Simulation summary

compound  space group  functional  result
AuSbTe  P21/c  r²SCAN+rVV10  mean Bader charge (Au) -0.41 e; mean Bader charge (Sb) 0.52 e; mean Bader charge (Te) -0.11 e
La4Mg3In  R-3m  DFT-r2SCAN  mean Bader charge (La) 0.81 e; mean Bader charge (Mg) -0.50 e; mean Bader charge (In) -1.73 e
PdPtAuZn  P4mm  DFT-r2SCAN  mean Bader charge (Pd) -0.18 e; mean Bader charge (Pt) -0.38 e; mean Bader charge (Au) -0.05 e; mean Bader charge (Zn) 0.61 e
Pt2ZnIn2  Immm  DFT-r2SCAN  mean Bader charge (Pt) -1.04 e; mean Bader charge (Zn) 0.50 e; mean Bader charge (In) 0.79 e
TlFe2SnCl8  P1  r²SCAN+U+rVV10  mean Bader charge (Tl) 0.81 e; mean Bader charge (Fe) 1.47 e; mean Bader charge (Sn) 1.34 e; mean Bader charge (Cl) -0.63 e
Sc3Mg3Pd2Pt  P-62m  DFT-r2SCAN  mean Bader charge (Sc) 1.55 e; mean Bader charge (Mg) 1.46 e; mean Bader charge (Pd) -2.73 e; mean Bader charge (Pt) -3.59 e
KCeGeSe4  P21  r²SCAN+rVV10  mean Bader charge (K) 0.84 e; mean Bader charge (Ce) 1.83 e; mean Bader charge (Ge) 1.00 e; mean Bader charge (Se) -0.92 e
(NO)(IF5)(NO3)  P-1  r²SCAN+rVV10  mean Bader charge (N) 0.91 e; mean Bader charge (I) 3.19 e; mean Bader charge (O) -0.45 e; mean Bader charge (F) -0.65 e